{"compound": "hexagonal W-Ni compound WNi3", "space_group": "P6_3/mmc", "method": "MACE-MPA-0 (machine-learned potential)", "elastic constant C44 [GPa]": 73.39, "Poisson's ratio (Hill average)": 0.318, "longitudinal speed of sound in a polycrystal [km/s]": 5.182, "transverse speed of sound in a polycrystal [km/s]": 2.679, "elastic Debye temperature [K]": 390.7}
{"compound": "tetragonal V-W compound V4W5", "space_group": "I4/mmm", "system": "(110) facet, 13.0 Å thick", "method": "DFT-PBEsol", "theoretical band gap [eV]": 0.00}
{"compound": "monoclinic Pd8Au2Te (palladium gold telluride)", "space_group": "C2/m", "system": "(110) facet, 3.9 Å thick", "method": "DFT-HSE06", "density of states within about 0.2 eV of the Fermi level [states/eV per atom]": 0.519}
{"compound": "trigonal CsHgInCl6 (cesium mercury indium chloride)", "space_group": "P312", "method": "DFT-HSE06", "electron effective mass [m_e]": 0.66}
{"compound": "monoclinic Pb2RuBiO6 (lead ruthenium bismuth oxide)", "space_group": "P2_1/c", "system": "(001) facet, 12.5 Å thick", "method": "r²SCAN+rVV10", "remark": "not the ground state", "magnetic moment [μB/atom]": 0.30}
{"compound": "tetragonal K2NaCdF6 (potassium sodium cadmium fluoride)", "space_group": "I4/m", "method": "DFT-PBEsol", "formation energy [eV/atom]": -2.31}
{"compound": "hexagonal BaNiO3 (barium nickelate)", "space_group": "P6_3mc", "system": "magnesium atom occupying a nickel lattice site, 1-in-6 replacement", "method": "DFT-PBEsol", "net spin moment of the cell [μB]": 1.945, "largest spin moment on one atom [μB]": 0.222}
{"compound": "hexagonal Ta3W4N7 (tantalum tungsten nitride)", "space_group": "P-6m2", "system": "carbon atom occupying a nitrogen lattice site (site 4 of 4), with 14.3% carbon", "method": "DFT (LDA)", "density of states within about 0.4 eV of the Fermi level [states/eV per atom]": 0.328}
{"compound": "NaCl-type barium polonide", "system": "(110) facet, 7.5 Å thick", "method": "sX-LDA", "electron affinity [eV]": 3.02}
{"compound": "orthorhombic Mn2ZrWO8 (manganese zirconium tungsten oxide)", "space_group": "Cmmm", "system": "(010) facet, 7.0 Å thick", "method": "DFT-r2SCAN", "remark": "not the ground state", "magnetic moment [μB/atom]": 0.67}
{"compound": "hexagonal Nb-Ru-Co compound Nb2RuCo3", "space_group": "P6_3/mmc", "method": "DFT-r2SCAN", "lattice constant a [Å]": 4.768, "lattice constant c [Å]": 8.230}
{"compound": "rhombohedral SnLa8Sb3Te4", "space_group": "R-3m", "system": "neutral tellurium vacancy (site 1 of 2), 32 atoms/cell", "method": "r²SCAN+D3(BJ)-ATM", "density of states within about 0.4 eV of the Fermi level [states/eV per atom]": 0.482}
{"compound": "Nb14WFe", "space_group": "P4/mmm", "method": "DFT-r2SCAN", "lattice constant a [Å]": 6.502, "lattice constant c [Å]": 6.545}
{"compound": "tetragonal Ni-Au-In compound NiAuIn4", "space_group": "P4/mmm", "system": "(101) facet, 11.0 Å thick", "method": "DFT-PBEsol", "surface energy [J/m2]": 0.88}
{"compound": "ZrMn6GaGe5", "space_group": "P-6m2", "system": "Si substituting for Ge (site 4 of 4), 1 in 15", "method": "DFT-r2SCAN", "density of states within about 0.4 eV of the Fermi level [states/eV per atom]": 0.437, "spin polarisation near the Fermi level [%]": -14.49, "net spin moment of the cell [μB]": 38.89, "largest spin moment on one atom [μB]": 2.541}
{"compound": "ScZrCu4Ga2", "space_group": "P-6m2", "system": "(11-20) surface, 8.3 Å film", "method": "BEEF-vdW", "remark": "doubtful: it includes the strain energy of another functional's geometry", "surface energy [J/m2]": 1.56}
{"compound": "tetragonal V-Cr compound V3Cr2", "space_group": "I4/mmm", "method": "DFT-HSE06", "density of states within about 0.2 eV of the Fermi level [states/eV per atom]": 0.917}
{"compound": "cubic NaCaP (sodium calcium phosphide)", "space_group": "F-43m", "method": "optB88-vdW", "remark": "doubtful", "hole mass (harmonic mean over directions) [m_e]": 3.226}
{"compound": "hexagonal Fe6BGe2", "space_group": "P-62m", "system": "antimony atom occupying a germanium lattice site, 1-in-6 replacement", "method": "DFT-r2SCAN", "density of states within about 0.4 eV of the Fermi level [states/eV per atom]": 0.464, "spin polarisation near the Fermi level [%]": -59.45, "net spin moment of the cell [μB]": 40.8, "largest spin moment on one atom [μB]": 2.565}
{"compound": "rhombohedral SiC (silicon carbide)", "space_group": "R3m", "system": "isolated sheet, 2-layer", "method": "rVV10", "electron effective mass [m_e]": 0.52}
{"compound": "hexagonal Hf3O (hafnium oxide)", "space_group": "P6_322", "method": "DFT-HSE06", "remark": "doubtful: it includes the strain energy of another functional's geometry", "formation energy [eV/atom]": -1.38}
{"compound": "SnSSe", "system": "isolated sheet", "method": "MS0", "remark": "doubtful: the cell isn't fully relaxed", "electron affinity [eV]": 5.08}
{"compound": "trigonal Pt-Pd-Zn compound Pt3Pd2Zn4", "space_group": "P-3m1", "system": "(10-11) facet, 10.1 Å thick", "method": "DFT-r2SCAN", "density of states within about 0.2 eV of the Fermi level [states/eV per atom]": 0.327}
{"compound": "rhombohedral KPtF6 (potassium hexafluoroplatinate(V))", "space_group": "R-3m", "system": "strontium atom occupying a potassium lattice site, with 25% strontium", "method": "HSEsol", "remark": "doubtful: the run may have ended in a false, metastable or unconverged electronic or spin state", "density of states within about 0.4 eV of the Fermi level [states/eV per atom]": 0.639}